DFT results

Os2Al3 (I4/mmm)
functional: RPBE on rescaled r2SCAN geometries
remark: not checked against measurements
ballistic conductance per cross-sectional area of the bulk crystal for [1-10] transport at 300 K: 0.557 ×10¹⁵ S/m²

Ta2N (P-3m1)
functional: DFT (r2SCAN)
remark: not checked against measurements
ballistic conductance per cross-sectional area of the bulk crystal for [2-1-10] transport at 300 K: 0.703 ×10¹⁵ S/m²